Calculated properties

Formula  Symmetry  Case  Theory  Remark  Result
Ba<sub>3</sub>O<sub>5</sub>Si  I4/mcm, no. 140  Rh incorporated on the Si sublattice, site fraction 1/4  DFT (PBEsol)  -  net spin magnetisation per cell 1 Bohr magnetons; maximum site-projected spin moment 0.418 Bohr magnetons
Al<sub>2</sub>CaO<sub>4</sub>  P2<sub>1</sub>/m, no. 11  Fe incorporated on the Al sublattice (site 1 of 2), site fraction 1/8  DFT (r2SCAN)  -  net spin magnetisation per cell 5 Bohr magnetons; maximum site-projected spin moment 3.996 Bohr magnetons
NbGe2  P3212  Mn substituting for Nb, 1 in 9  DFT (r2SCAN)  doubtful  net spin magnetisation per cell 3.414 Bohr magnetons
CaMnO<sub>4</sub>Sr  I4mm, no. 107  neutral Ca on the Mn site, simulation box of 28 atoms  DFT (r2SCAN)  -  net spin magnetisation per cell 1 Bohr magnetons; maximum site-projected spin moment 2.502 Bohr magnetons
N<sub>4</sub>Sc<sub>2</sub>SnZn  Pm, no. 6  neutral Sn vacancy, simulation box of 32 atoms  WC  doubtful: the moment doesn't fit the electron count, so bands are partly filled on this k-mesh  net spin magnetisation per cell 2.667 Bohr magnetons; maximum site-projected spin moment 0.418 Bohr magnetons
scheelite-type CaMoO<sub>4</sub>  I4<sub>1</sub>/a, no. 88  Cu incorporated on the Ca sublattice, site fraction 1/4  SCAN+rVV10  -  net spin magnetisation per cell 1 Bohr magnetons; maximum site-projected spin moment 0.712 Bohr magnetons
Ga4GeSiO10  P-1  neutral Ga vacancy (site 1 of 2), 32-atom cell  MS-PBEl  -  net spin magnetisation per cell 3 Bohr magnetons; maximum site-projected spin moment 0.638 Bohr magnetons
O<sub>8</sub>Si<sub>2</sub>Sr<sub>3</sub>V  P-3m1, no. 164  neutral Sr vacancy (6-fold site), simulation box of 42 atoms  MS0  -  net spin magnetisation per cell 7 Bohr magnetons; maximum site-projected spin moment 2.603 Bohr magnetons